Simulation summary

PbY3C (Pm-3m, cubic), r2SCAN lattice parameters and atomic positions / DFT-PBEsol / ballistic conductance per unit area across the (001) plane 0.352 ×10¹⁵ S/m² / ballistic conductance per unit area across the (110) plane 0.336 ×10¹⁵ S/m² / ballistic conductance per unit area across the (111) plane 0.335 ×10¹⁵ S/m²
stack of α-In2Se3-type Ga2Se3 (fourfold side up), α-In2Se3-type Ga2Se3 (fourfold side up) and α-In2Se3-type Ga2Se3 (fourfold side down) (bottom to top) in AcBbA BaCcB CaAbC stacking, registry given bottom first, anions in caps / DFT (LDA) (remark: not checked against measurements; rough, as the gap is nearly or fully closed; the LDA lacks long-range dispersion) / interlayer binding energy per unit area per interface 9.42 meV/Å²
ZrF4(s) (C2/c), etch reaction ZrF4(s) + 4 C2H6(g) → Zr(C2H5)4(g) + 4 HF(g) / RPBE//r2SCAN+rVV10 (remark: only r2SCAN+rVV10 has a lab check's verdict) / overall reaction energy per atom removed 10.73 eV
non-crystalline SiO2 with 4.1 surface OH groups per square nanometer, inhibitor layer of 1,3-dimethylimidazol-2-ylidene (bound by IMe + H* → C5H9N2*), 1.45 nm² supercell / optB88-vdW//r2SCAN+rVV10 (remark: r2SCAN+rVV10 missed its lab check on layers' densities and losses; one more molecule would fit; one patch of a glass that a learned potential made; the slab has a lower form) / reaction energy per additional molecule on increasing the coverage from 0 to 0.7 nm⁻² -2.50 eV / reaction energy per additional molecule on increasing the coverage from 0.7 to 1.4 nm⁻² -1.79 eV
polar Pca2₁ orthorhombic Hf0.5Zr0.5O2, (001) film, equibiaxial strain -3%, one SQS realization (Hf16Zr16O64), lowest unconstrained path found for polarization switching in 32 f.u. / HSE06 on r2SCAN+rVV10 geometries (remark: not checked against measurements; the path passes a structure below both polar states) / activation barrier for ferroelectric switching 28.7 meV per formula unit
pristine surface of amorphous InGaZnO4, F atom (bonded to C; one of 2 alike) of intact adsorbed CF2, surface coverage 0.86 nm⁻² / r2SCAN+rVV10 (remark: one small patch, and a learned potential made the glass; at best metastable, as a reacted form is lower; a bond of the surface opens) / fluorine–carbon bond length 1.41 angstrom / height z (z = 0 at the top heavy atom of the adsorbate-free surface) -0.4 angstrom
tetragonal (P42/nmc) phase of Hf0.5Zr0.5O2 doped with Ca on 3.12% of cation sites, with 1.56% of the O sites vacant for charge compensation, Zr16Hf15CaO63 SQS supercell, one configuration, matched to the polar phase's (111) plane at -3% biaxial strain, own lowest-energy orientation / DFT (LDA) (remark: the same calculation in r2SCAN+rVV10 missed its lab check; the tetragonal cell is distorted, and is tetragonal only on average) / mean static relative permittivity at constant strain 22.5 / clamped out-of-plane static dielectric constant, with the fourfold axis tilted about 55° from the normal 20.8 / smallest principal value of ε_r^S (static) 17.2 / middle eigenvalue of the static dielectric tensor at fixed strain 23.4 / highest principal static k value at fixed strain 26.8
step Ru(CH3)Cl(CO)3* + H* → RuCl(CO)3* + CH4* on RuAl(100) with Al termination / r2SCAN+rVV10//rev-vdW-DF2 (remark: the same calculation in rev-vdW-DF2 missed its lab check) / energy barrier measured from the isolated adsorbed reactants 1.01 eV
SiPh(OMe)3 adsorbed on hydroxylated monoclinic HfO2(-111), with 2.3 terminal OH and 2.3 bridging OH per nm², associative (non-dissociative) adsorption at 0.76 nm⁻² / HSE06-D3//r2SCAN+rVV10 (remark: not checked against measurements) / E_ads (negative for stable adsorption) -2.42 eV
AlMe2Cl adsorbed on Ge(100)-(2×1), with one SH and one H on each dimer, and every SH on the same side of the row, associative (non-dissociative) adsorption at 0.78 nm⁻² / RPBE-D3//r2SCAN+rVV10 (remark: not checked against measurements) / adsorption energy relative to half a free dimethylaluminum chloride molecule, [AlMe2Cl]2 -0.36 eV
Al2Cu (I4/mcm, tetragonal), W_Cu center / r2SCAN + defect scattering theory (remark: not checked against measurements) / Δρ_0,avg/c in the dilute limit 18.9 μΩ cm per at.% / a-axis residual resistivity per atomic percent in the dilute limit 19.3 μΩ cm per at.% / c-axis residual resistivity per atomic percent in the dilute limit 18.0 μΩ cm per at.%
dissociation of adsorbed HCO into CO* and H* on Si-terminated C54 TiSi2(111) / rev-vdW-DF2 (remark: this method missed its lab check; no saddle was found on the path) / proposed-path barrier height above the adsorbed initial state 0.70 eV